According to HSE06 hybrid DFT, the $\mathrm{Sn_{Nb}}$ defect in B-Nb$_{2}$O$_{5}$ (remark: not checked against measurements) has a minimum stable charge state of -1 e. At the r2SCAN with HSE06 band edges level, interstitial N in Dy2O3 (Ia-3) (remark: a lower state may be missing; the guest may have taken a host atom's site; a further charge may be stable) shows a minimum stable charge state of -3 e. According to DD-RSH-CAM, the $\mathrm{Ti_{i}}$ defect in sinoite (Si$_{2}$ON$_{2}$) (remark: a lower state may be missing; the carriers may be the host's own; a charge may not be stable; a further charge may be stable; this method missed its lab check) has a minimum stable charge state of -3 e. According to HSE06 hybrid DFT, the $\mathrm{Cl_{i}}$ defect in α-GeTe (R3m) (remark: a lower state may be missing; the guest may have taken a host atom's site; this method missed its lab check) has a minimum stable charge state of -1 e.